We ran LDA on r2SCAN+rVV10 geometries on a wurtzite Al0.67Sc0.33N(0001) thin-film capacitor with its top and bottom Al(111) electrodes shorted together (8 cation planes thick, ordered alloy with zigzag chains of the rarer cation, fcc Al strained to fit the film, abrupt single-domain model, with 1/3 N removed for each outermost cation at its top interface, polarized away from the top interface) (remark: not checked against measurements; an electrode reconstructed in the reference capacitor) and found that its shift of the top interface's electron barrier from the stoichiometric interface's is -0.20 eV.
When wolfram (W) [Im-3m, cubic] (triaxial tension, σ_1 = σ_2 = σ_3) is calculated with RPBE (remark: not checked against measurements; in r2SCAN an instability sets in before the peak), the ideal hydrostatic tensile strength (first peak of the true stress) is 48.6 GPa and the engineering mean linear strain at the peak stress is 16 %.
We ran PBEsol on r2SCAN+rVV10 geometries on Ba-deficient perovskite BaTiO3 with 1 Ba-site vacancy and 2 Ba-site La per 8 f.u. (lowest-energy configuration found, zero stress, space group Cm, pseudocubic axes with a ≤ b ≤ c) (remark: not checked against measurements) and found that its mean Born effective charge of Ti along a is 6.66 e, its mean Born effective charge of Ti along b is 6.66 e, its mean Born effective charge of Ti along c is 6.66 e, its mean Born effective charge of O along a is -3.16 e, its mean Born effective charge of O along b is -3.15 e and its mean Born effective charge of O along c is -3.15 e.
When tricarbonyl(trimethylenemethane)ruthenium adsorbed on H-capped silicon (100)-(2×1) surface, one H on each atom of the dimers (1.18 nm² supercell) is calculated with ωB97M-V//r2SCAN+rVV10 (remark: not checked against measurements), the molecular adsorption energy (negative if bound) is -0.49 eV.
We ran LDA on a pair of identically oriented InSe monolayers undergoing interlayer slip from AbbA BccB to AbbA CaaC stacking (atomic planes listed from the bottom, A/B/C for anions and a/b/c for cations) (remark: not checked against measurements) and found that its energy of a shear domain wall (Frenkel-Kontorova model) is 0.687 eV/nm, its energy of a tensile domain wall (Frenkel-Kontorova model) is 1.149 eV/nm and its width of a tensile domain wall (Frenkel-Kontorova model) is 5.46 nm.
We ran r2SCAN with semicore states on a Zn atom (bonded to 4 O at 1.90 to 1.99 Å) in amorphous In-Ga-Zn oxide (In:Ga:Zn = 3:1:2) (defect-free, quenched sample 6) (remark: such values missed their lab check; a learned potential made the glass; the sign means little, as η is near 1) and found that its quadrupole coupling C_Q of ⁶⁷Zn is 15.6 MHz.
We ran one-shot HSE06 on r2SCAN+rVV10 orbitals and geometries on a freestanding HfO2 membrane with (101) faces and 8 cation layers, derived from the polar oIII polymorph (Pca2_1) (1 by 2 cell, polar axis c, positive face gains 1 F⁻ and negative face has as many O swapped out for F per 73 Å² cell) (remark: not checked against measurements; the k-mesh can miss a band edge) and found that its ionisation energy (polarization's positive face) is 6.34 eV, its ionisation energy (polarization's negative face) is 7.82 eV, its electron affinity (polarization's positive face) is 2.13 eV, its electron affinity (polarization's negative face) is 3.61 eV and its calculated band gap (counting any surface states) is 4.21 eV.
When [B(HO2)(OH)3]⁻(aq) (tetrahedral, singlet, ligand bound by 1 O, protonated at O; ligand, in any protonation state: peroxide) is calculated with B3LYP-D4/C-PCM with 12 explicit outer waters, the mean bond length from B to the ligand's O is 1.531 Å, the mean bond length from B to hydroxide is 1.462 Å, the number of hydrogen bonds donated to the outer waters is 3 and the number of hydrogen bonds accepted from the outer waters is 6.
We ran RPBE//rev-vdW-DF2 on the reaction HMe-amd* → Me-amd* + H* on Al/Sc-terminated Al3Sc(111) (HMe-amd: N,N'-dimethylacetamidine, Me-amd: N,N'-dimethylacetamidinate) (remark: not checked against measurements) and found that its reaction energy (each species adsorbed separately) is -0.36 eV.
We ran transition-state theory on optB88-vdW//r2SCAN+rVV10 on the reaction [C6H6N]* + Hf(NMe2)4 → NMe2* + [C6H6N]Hf(NMe2)3 (Hf(NMe2)4 = tetrakis(dimethylamido)hafnium) at a full inhibitor layer of aniline (bound by aniline + OH* → C6H6N* + H2O; 3.6 per nm²), less one molecule per cell, on wurtzite-structure (B4) CoO(0001) with 5.7 bridging OH per nm², standing in for the native oxide of cobalt (A = 1.40 nm², P = 10 Pa) (remark: not checked against measurements; a higher saddle may lie on the way; from a constrained structure, not a true saddle; in the adsorbed product the ligand only bridges to the surface; the products lie above the transition state; the top may be a constrained point on the way into the layer; this method nearly closes the oxide's gap; with estimated vibrations) and found that its log10 of the net rate per site in s⁻¹, ignoring competing reactions (150 °C) is -0.3, its log10 of the net rate per site in s⁻¹, ignoring competing reactions (250 °C) is 0.2 and its log10 of the net rate per site in s⁻¹, ignoring competing reactions (350 °C) is 0.4.
We ran DD-PBE0 on HSE06 geometries on an oxygen–aluminum divacancy (Vac(O)–Vac(Al)) in θ-aluminium oxide (charge +1, spin 1, on the Al site with 4 O at a mean 1.77 Å and the O site with 3 Al at a mean 1.83 Å, about C1 symmetry, nucleus: Al with 6 O at 1.85 to 1.99 Å, 1.89 Å from the atom with the most spin, mean of 2 alike) and found that its quadrupole coupling eQVzz/h of ²⁷Al is 3.47 MHz and its net spin on the atom (in its Voronoi cell) is -0.005 electrons.
When an O atom (bonded to 2 In and 2 Ga; 2.55 Å from the defect) at an O vacancy holding one H (charge -1; as H on metal; the missing O was bonded to 1 In and 3 Ga; nearest metals Ga at 1.5 Å, Ga at 2.1 Å, Ga at 2.1 Å, In at 2.3 Å and In at 3.5 Å) in amorphous In-Ga-O with In:Ga = 1:5 is calculated with r²SCAN (remark: not checked against measurements; a learned potential made the glass; metals trap two of the electrons, and in HSE06 such forms are almost never as stable as charge +1; without the cell's charged background, about 0.2 eV higher per unit of positive charge; with the core hole its sign may differ), the initial-state O 1s binding-energy shift (relative to its element's mean in the defect-free film) is 0.24 eV and the initial-state O 1s binding-energy shift (relative to the same atom without the defect) is -0.16 eV.
When the gas-phase dissociative electron attachment e⁻ + Zn(OH)(iPr-amd) → Zn(iPr-amd) + OH⁻ (iPr-amd: N,N'-diisopropylacetamidinato) is calculated with B2GP-PLYP-D3(BJ)//ωB97X-D3(BJ) (remark: not checked against measurements), the thermochemical threshold energy at 0 K is 2.54 eV.
We ran HSE06 ΔSCF on r2SCAN+rVV10 geometries on a surface Al atom (bonded to 3 N, and to O of the adsorbate; level with the adsorbate-free surface's top heavy atom; Al-N 1.84 to 1.89 Å, Al-adsorbate O 1.83 Å) beside reacted acetic acid (split into C2H3O2 (on Al) and H (on N)) on bare AlN(10-10) surface (adsorbed at a surface density of 1.08 × 10¹⁴ per cm²) (remark: its lab check passed, but had no case like this; other products may be lower) and found that its core-level Al 2p3/2 binding-energy shift (relative to the substrate's own line) is 1.11 eV.
When the gas-phase dissociative ionization e⁻ + MoOBr3 → MoOBr2 + Br⁺ + 2 e⁻ is calculated with r2SCAN-D4//ωB97X-D3(BJ) (remark: not checked against measurements), the thermochemical threshold energy at 0 K is 14.83 eV.
We ran DD-PBE0 on HSE06 geometries on a Zn vacancy defect adjacent to Zn-site In (Vac(Zn)–In(Zn)) in wurtzite zinc(II) oxide [P6_3mc, hexagonal] (charge 0, spin 1/2, about C1 symmetry, nucleus: Zn with 4 O at 1.93 to 2.00 Å, 2.0 Å from the atom with the most spin) and found that its quadrupole coupling eQVzz/h of ⁶⁷Zn is 17.4 MHz and its net spin on the atom (in its Voronoi cell) is 0.005 electrons.
When a surface Ti atom (bonded to 8 Si, and to F of the adsorbate; 0.1 Å above the adsorbate-free surface's top heavy atom) beside reacted WF6 (split into F4W (on Si and Ti), F (on Si and Ti) and F (on Ti)) on clean (001)-oriented C54 TiSi2 surface (adsorbed at a surface density of 0.64 × 10¹⁴ per cm²) is calculated with r2SCAN on r2SCAN+rVV10 geometries (remark: the thin slab distorts; the surface is metastable, as it has a lower form; other products may be lower), the Bader charge of Ti (ground state) is 1.39 e and the Bader charge of Ti (with the core hole, counting its charge) is 0.99 e.
We ran harmonic transition-state theory on rev-vdW-DF2 on the reaction Ta(NH)F2* → Ta(HF)NF* on N-terminated ε-TaN(10-11) (remark: this method missed its lab check on barriers) and found that its log10 of the forward rate constant in s⁻¹ (200 °C) is -8.3, its log10 of the forward rate constant in s⁻¹ (300 °C) is -4.3, its log10 of the forward rate constant in s⁻¹ (400 °C) is -1.6 and its log10 of the backward rate constant in s⁻¹ (300 °C) is 9.9.
When the reaction O-ZnEt* + H2O → O-Zn(OH)* + C2H6 (co-reactant's ligand exchange; following O-H* + ZnEt2 → O-ZnEt* + C2H6; the grafted Zn is bonded to one O and one OH of the surface) on OH-covered bixbyite In2O3(111), bridging OH site density 3.4 per nm² (1.78 nm² surface cell) is calculated with transition-state theory on HSE06-D3(BJ)//r2SCAN+rVV10 (remark: r2SCAN+rVV10 missed its lab check on barriers), the log10 of the rate of crossing the barrier in s⁻¹ (from the gas at 1 Torr, per free site, 200 °C) is -1.8, the log10 of the rate of crossing the barrier in s⁻¹ (from the gas at 1 Torr, per free site, 300 °C) is -1.2, the log10 of the rate of crossing the barrier in s⁻¹ (from the gas at 1 Torr, per free site, 400 °C) is -0.7, the log10 of the rate constant of crossing the barrier in s⁻¹ (from the adsorbed state, 100 °C) is -4.0, the log10 of the rate constant of crossing the barrier in s⁻¹ (from the adsorbed state, 200 °C) is -0.4 and the log10 of the rate constant of crossing the barrier in s⁻¹ (from the adsorbed state, 300 °C) is 1.9.
When a suspended (111)-oriented film, 4 nm in thickness, of iridium (Ir) [Fm-3m, cubic] (number of atomic layers N = 18) is calculated with PBEsol on rescaled r2SCAN geometries (remark: a lower magnetic state may have been missed), the density of states at the Fermi level is 0.973 states/(eV atom).
When non-polar orthorhombic (Pbcn) HfO2 with V on 12.5% of the cation sites and compensating vacancies on 3.12% of the cation sites (stress-free, one quasi-random Hf27V4O64 cell) is calculated with r2SCAN+rVV10 (remark: not checked against measurements), the energy relative to the polar Pca21 phase is 12.7 meV per formula unit.
We ran LDA on r2SCAN+rVV10 geometries on (0001)-oriented wurtzite Al0.67Sc0.33N between short-circuited titanium-terminated TiC(111) electrodes (t_FE = 8 cation layers, ordered alloy (minority-cation zigzag chains), B1-TiC strained to match the FE, single domain, abrupt electrode/FE interfaces) (remark: not checked against measurements; the electrode is strained by up to 7.1%; a band edge is near the Fermi level in r2SCAN+rVV10, so carriers may spill into the film) and found that its out-of-plane electric field in the film (negative if it opposes the polarization) is -2.1 MV/cm.
We ran r²SCAN on monoclinic (P21/c) Hf0.5Zr0.5O2 with S on 3.12% of the anion sites (stress-free, one quasi-random Hf16Zr16O62S2 cell) and found that its mean static permittivity (at fixed strain) is 20.2, its lowest principal static permittivity (at fixed strain) is 16.6, its middle principal static permittivity (at fixed strain) is 21.1 and its highest principal static permittivity (at fixed strain) is 22.8.
We ran HSE06 ΔSCF on r2SCAN geometries on Zr-site La (La(Zr)) in hafnium zirconate (HfZrO4) [Pc, monoclinic] (polar orthorhombic phase, Hf and Zr in alternate (001) planes, charge -1, atom: Hf with 7 O at 2.01 to 2.32 Å, 3.7 Å from the defect) (remark: such values missed their lab check, which had only other elements; the frozen core may make Hf's shifts 10 to 20% too large) and found that its core-level Hf 4f binding-energy shift (relative to the perfect crystal) is -0.30 eV.